| compound | theory | remark | calculated dielectric film band gap (Eg) [eV] |
|---|---|---|---|
| amorphous Mg0.8Sc0.2O1.1 on GaN | dielectric-dependent PBE0 | a learned potential made the glass | 5.826 |
| MoS2 monolayer covered by amorphous B0.7Ga0.3O1.5 | dielectric-dependent PBE0 | a learned potential made the glass; this method failed its lab check | 8.004 |
| WSe2 monolayer covered by amorphous Hf0.7B0.3O1.85 | dielectric-dependent PBE0 | a learned potential made the glass; this method failed its lab check | 6.815 |
| 4H-SiC covered by amorphous B0.7Dy0.3O1.5 | dielectric-dependent PBE0 | a learned potential made the glass; 4f levels left out | 8.079 |
| amorphous Hf0.9Sc0.1O1.67N0.19 on GaN | dielectric-dependent PBE0 | a learned potential made the glass | 5.246 |
| amorphous Nb0.7Ga0.3O2.2 on Si | dielectric-dependent PBE0 | a learned potential made the glass; this method failed its lab check | 5.667 |
| amorphous La0.7Sr0.3O1.35 on 4H-SiC | dielectric-dependent PBE0 | a learned potential made the glass | 4.761 |
| GaN covered by amorphous Si0.8Mg0.2O1.8 | dielectric-dependent PBE0 | a learned potential made the glass | 8.707 |
| Si covered by amorphous ZrO1.45N0.36 | dielectric-dependent PBE0 | a learned potential made the glass; this method failed its lab check | 4.139 |
| InP covered by amorphous Ti0.9P0.1O2.05 | dielectric-dependent PBE0 | a learned potential made the glass; this method failed its lab check | 5.111 |
| amorphous Ta0.7Zn0.3O1.49N0.37 on GaN | dielectric-dependent PBE0 | a learned potential made the glass | 4.329 |
| amorphous Al0.5Sn0.5O1.5N0.17 on 4H-SiC | dielectric-dependent PBE0 | a learned potential made the glass | 3.763 |
| 4H-SiC covered by amorphous Mg0.8Y0.2O1.1 | dielectric-dependent PBE0 | a learned potential made the glass | 5.653 |
| 4H-SiC covered by amorphous Y0.9Ba0.1O0.88N0.38 | dielectric-dependent PBE0 | a learned potential made the glass | 3.281 |
| GaN covered by amorphous Zr0.9Ti0.1O2 | dielectric-dependent PBE0 | a learned potential made the glass | 5.527 |
| amorphous La0.8Sr0.2O1.4 on GaN | dielectric-dependent PBE0 | a learned potential made the glass | 4.931 |